Simulation summary

Q: What does PBEsol+D3(BJ) give for BCl2H8InNa4O8 (P-4m2, tetragonal) (remark: doubtful: it includes the strain energy of another functional's geometry)?
A: The ΔE_mix vs. P4/nmm Na2H4BO4Cl and P4/nmm Na2H4InO4Cl is -0.925 meV atom⁻¹.